DFT results

Formula & Space group & Case & Functional & Remark & Result \\
\hline
amorphous InGaZnO4 of low density (5.53 g/cm³) & - & Zn atom (neighbours O at 1.98, 2.03 and 2.09 Å; H at 1.71 Å; nearest metal Zn at 3.02 Å; 1.71 Å from the defect) at an O vacancy holding one H (charge -1; as H on metal; the missing O was bonded to 1 In, 1 Ga and 1 Zn; nearest metals Zn at 1.8 Å, In at 2.4 Å, Ga at 2.8 Å, In at 2.9 Å and Zn at 3.0 Å) & LAK on r2SCAN geometries & such values missed their lab check; a learned potential made the glass; metals trap two of the electrons, and in HSE06 such forms are almost never as stable as charge +1; includes a lasting rearrangement of the glass & ⁶⁷Zn quadrupolar coupling constant C_Q 14.6 MHz; EFG asymmetry parameter η 0.82 \\
isolated neutral Rb–Y atom pair & - & lowest state found, positive when the dipole vector (− to +) points toward Y & scalar-relativistic r2SCAN & - & dipole moment μ at an interatomic distance of 0.7 Å -1.65 D; dipole moment μ at an interatomic distance of 0.8 Å -1.81 D; dipole moment μ at an interatomic distance of 0.9 Å -0.68 D; dipole moment μ at an interatomic distance of 1 Å -0.77 D; dipole moment μ at an interatomic distance of 1.1 Å -0.42 D; dipole moment μ at an interatomic distance of 1.2 Å -0.55 D \\
reaction SiHN(CH3)2* → N(CH3)2* + SiH* on Si/Ti-terminated C54-TiSi2(131) (axes a < b < c) & - & - & RPBE//rev-vdW-DF2 & - & activation energy (E$_{a}$) relative to the adsorbed reactant state 0.22 eV \\
amorphous HfO$_{2}$ with 6.7×10¹⁴ OH/cm² & - & reaction C3H7Cl2Si* + H2O → C3H8Cl2OSi + H* at a full inhibitor layer of trichloro(propyl)silane (bound by Si(nPr)Cl3 + H* → SiC3H7Cl2* + HCl; 2.5 per nm²), 10 Pa gas pressure, 1.19 nm² cell & transition-state theory on HSE06-D3(BJ)//r2SCAN+rVV10 & r2SCAN+rVV10 missed its lab check on layers' densities and losses; a higher saddle may lie on the way; a lower path may exist; one patch of a glass that a learned potential made; other bonds change too; the loss may only thin the layer; with estimated vibrations & lg(r$_{net}$ / s⁻¹) per site, competing pathways excluded, T = 150 °C -11.0; lg(r$_{net}$ / s⁻¹) per site, competing pathways excluded, T = 250 °C -8.8; lg(r$_{net}$ / s⁻¹) per site, competing pathways excluded, T = 350 °C -7.4; lg(r$_{net}$ / s⁻¹) per site, competing pathways excluded, T = 450 °C -6.3 \\
4H-silicon carbide & P6$_{3}$mc & substitutional germanium on the carbon site, polytype 4H, site C_h, defect charge q = 0, directional avg. & r2SCAN + T-matrix and Boltzmann transport & this method missed its lab check & k$_{L}$ (300 K, defect conc. 1e17 cm⁻³) 426 W/(m·K); lattice thermal conductivity κ$_{L}$ (300 K, 1e18 defects/cm³) 408 W/(m·K); κ$_{lat}$(300 K) at a defect concentration of 1×10¹⁹ cm⁻³ 328 W/(m·K); phonon thermal conductivity at 300 K and a defect density of 1 × 10²⁰ cm⁻³ 183 W/(m·K) \\
wurtzite GaN with B on 8.33% of the cation sites & - & (0001) film at +1% biaxial strain, one quasi-random Ga44B4N48 cell & r²SCAN & not checked against measurements & k_t² 1.2 % \\
α-quartz silica & P3$_{2}$21 & interstitial nitrogen, charge -2, spin 1/2, about C1 symmetry, nucleus: Si with 4 O at 1.68 to 1.74 Å and 1 N at 1.76 Å, 1.76 Å from the atom with the most spin & DD-PBE0 on HSE06 geometries & this charge is never the stable one & integrated spin magnetization in the atom's Voronoi volume -0.005 electrons \\
bixbyite indium(III) oxide & - & substitutional gallium on the indium site adjacent to an indium-site vacancy, charge 0, spin 1/2, on the In site with 6 O at a mean 2.19 Å and the In site with 6 O at a mean 2.19 Å, about C1 symmetry, nucleus: In with 6 O at 2.09 to 2.49 Å, 2.49 Å from the atom with the most spin & PBEsol on HSE06 geometries & the isotropic part lacks core polarization & ¹¹⁵In isotropic hyperfine constant -29.3 MHz; anisotropic ¹¹⁵In hyperfine interaction constant b (A∥ = a + 2b) 0.72 MHz \\
the aqueous oxidation of the Si-H bond of Si(GeH3)2(OH)-H (a cluster model of SiGe) by HO2⁻ & - & 3 further explicit waters, etchant at 1 mol/L, multistep oxidation & LC-ωPBE-D3(BJ)/SMD//B3LYP-D4 & this method missed its lab check; the change with temperature is unreliable & log₁₀(k$_{TST}$/s⁻¹) per bond (80 °C, [etchant] = 1 M) -1.4 \\
beta-Si3N4 & P63/m & Ti on Si's site next to a vacancy of N, charge -3, spin 1, on the N site with 3 Si at a mean 1.74 Å, about Cs symmetry, nucleus: Ti with 3 N at 2.02 to 2.11 Å and 2 Si at 2.48 Å, part of the defect and with the most spin & HSE & transition-metal guests' couplings missed their lab check; the ground state is unsure; much of the isotropic part may be the PAW potential's error; the orbital term is left out, and may be large & principal value of A(⁴⁷Ti) with the smallest magnitude 5.73 MHz; intermediate-magnitude principal value of the ⁴⁷Ti hyperfine tensor 15.6 MHz; principal value of A(⁴⁷Ti) with the largest magnitude 23.8 MHz; a$_{iso}$^core(⁴⁷Ti) 32.1 MHz \\
the gas-phase reaction As(OtBu)3 → As(OtBu)2 + OtBu & - & - & CCSD(T)//PBE0-D3(BJ) & not checked against measurements & enthalpy of bond dissociation at 298 K 330.8 kJ/mol \\
the reaction Ru(EtCp)2(g) + 14 (CH3)2NNH2(g) → Ru(s) + 14 CH3NCH2(g) + 14 HCN(g) + 23 H2(g) & - & - & CCSD(T) with measured sublimation enthalpies & - & heat of reaction at 298 K (ΔH) 17.65 eV \\
Si(100)-(2×1), with one H on each dimer atom & - & etch step (*Si)2(*SiH)CH + HCl(g) → (*Si)2CH2 + *SiHCl (HCl breaking the C-Si dimer bond; C in place of the reacting Si atom), 1.18 nm² cell & r2SCAN+rVV10 & - & length of the newly formed C–H bond in the product 1.10 Å; length of the newly formed Si–Cl bond in the product 2.08 Å \\
loss of a C atom from CCHCHCHC* to the Ir(111) surface, leaving CHCHCHC* + C* & - & - & r2SCAN+rVV10//rev-vdW-DF2 & not checked against measurements & reaction energy for separately adsorbed reactants and products 0.45 eV \\
hexagonal Ti$_{2}$AlN & P6$_{3}$/mmc & interstitial copper ($\mathrm{Cu_{i}}$) diffusion & RPBE on r2SCAN geometries & not checked against measurements & migration barrier within the (001) plane 0.54 eV; upper bound on the 3D migration barrier 5.99 eV; solution energy at the highest saddle point, relative to bulk Cu 1.72 eV \\
thermal ALD of Rh on Rh(111) from Rh(acetylacetonate)(CO)$_{2}$, followed by NH$_{3}$ & - & doses: 10 Pa for 2 s then 100 Pa for 10 s, with 5 s purges, acac: acetylacetonate & a mean-field microkinetic model on rev-vdW-DF2 (worse than guessing on published processes) & this model missed its lab check; the model has no sink for the precursor's carbon, so any that stays limits growth; saturation is unsure, as dense layers rebuild the surface; no growth of Rh, with solid C favoured; that may be false, as this functional puts deposition too far uphill; not yet steady & net GPC (Rh, 100 °C) 0.013 atoms/nm²; net GPC (Rh, 200 °C) 0.035 atoms/nm² \\
SbEt3 adsorbed on bare Cu(111) & - & 0.67 intact molecules per nm² & vdW-DF2 & - & min. d(Sb–Cu), adsorbate Sb to surface Cu 2.69 Å \\
HF$_{2}$⁻ attack on an In(OH)F(H$_{2}$O)-OIn(OH)$_{2}$(H$_{2}$O) cluster representing In$_{2}$O$_{3}$ with In–O bond rupture in aqueous medium & - & plus 3 explicit H2O, etchant conc. 1 M, route beginning with attachment of the incoming group to the metal & ωB97M-V/SMD//B3LYP-D4 & this method missed its lab check; rough, as its top isn't a saddle; the metal has fewer neighbors than in many solids, so may react far more easily than its film; the metal may hold too few waters; ωB97M-V's barriers on metals are below measured ones; forms with a further bridge, which can be much lower, were left out & Gibbs free energy of activation ΔG‡ at 25 °C for the greatest climb from the reactants or any previously reached minimum 43.7 kJ/mol; log₁₀(k$_{TST}$/s⁻¹) per bond (25 °C, [etchant] = 1 M) 5.1 \\
the transition state in the aqueous cleavage of the Hf-N bond of Hf(NH2)3-NHHf(NH2)3 (a cluster model of a nitrogen-rich nitride of Hf) by water & - & 3 further explicit waters, in pure water, hydrolysis; at this point: Hf-N breaks & B3LYP-D4/C-PCM & - & Hf–N(leaving group) distance 3.585 Å; imaginary-mode frequency ν$_{i}$ (magnitude) 65 cm^-1 \\
subsurface interstitial S under the Si-terminated CoSi2(111) surface & - & 2.0 S atoms/nm², most stable site 2.58 to 5.16 Å deep & BEEF-vdW on rescaled rev-vdW-DF2 geometries & the same calculation in rev-vdW-DF2 missed its lab check on pure metals; the thin clean slab is slightly more stable with its upper planes slid; metastable, as a structure with a displaced host atom lies over 1 eV lower & absorption energy E$_{abs}$ (S from gaseous H$_{2}$S minus H$_{2}$, negative values exothermic) 3.26 eV; energy difference ΔE with respect to S at the surface adsorption site 4.25 eV \\
interstitial H near the interfaces of the ZrO$_{2}$/SiO$_{2}$/Si(001) structure & - & 1.7 Å into the amorphous SiO2 from interface 1, the upper (001) face of Si against SiO2, bonded to 1 O at charge +1, bonded to 1 Si at charge -1 & HISS & one site in one model; shallow levels aren't counted; probably a metastable form; its depth differs with its charge & stable defect charge at E$_{F}$ − E$_{V}$ = 0, with E$_{V}$ that of Si 1 e; charge state of lowest formation energy at the Si conduction band minimum -1 e \\
t-ZrO$_{2}$ (101) slab in vacuum (P42/nmc, 5 cation layers) & - & Miller indices referred to a 3.6 × 3.6 × 5.2 Å cell, 1 H$_{2}$O adsorbed per 45 Å² surface cell on each side & r2SCAN on r2SCAN+rVV10 geometries & the same calculation in r2SCAN+rVV10 missed its lab check & surface energy (mean of both faces, relative to the crystal and free H2O at 0 K) 0.67 J/m2; mean H$_{2}$O uptake energy per molecule, relative to the adsorbate-free film (negative if downhill) -1.616 eV \\
the aqueous cleavage of the Si-N bond of SiH-NH at a corner of the cage Si4(NH)6, whose other corners bear H (a cluster model of silicon nitride) by F⁻ & - & 3 further explicit waters, etchant at 1 mol/L, associative path & ωB97M-V/SMD//B3LYP-D4 & this method missed its lab check; the change with temperature is unreliable; ωB97M-V's Si-N barriers are far below those from measured etch rates & Gibbs free energy of activation ΔG‡ at 80 °C for the greatest climb from the reactants or any previously reached minimum 65.0 kJ/mol; log₁₀(k$_{TST}$/s⁻¹) per bond (80 °C, [etchant] = 1 M) 3.3 \\
Ni interstitial in a-Al$_{2}$O$_{3}$ & - & charge state q = +2, electron chemical potential at midgap, average over the cells' most stable sites & DD-PBE0 on r2SCAN geometries & not checked against measurements; a learned potential made the glass; the glass settled further in some cells; this method may prefer other sites & solution energy referenced to the isolated Ni atom -3.33 eV \\